DFT results

We ran TM on ZrTi3Si2 (Fmm2) (remark: doubtful: it includes the strain energy of another functional's geometry) and found that its energy of mixing from Zr2Si and Ti2Si in the I4/mcm structure is 36.28 meV/atom.